Computed values

NbW2Mo (space group F-43m) was studied in HSE, where its calculated band-gap energy equals 0.0 eV.

Within r²SCAN, WGeSi (space group Fmm2) is found to have a calculated band-gap energy of 0.0 eV.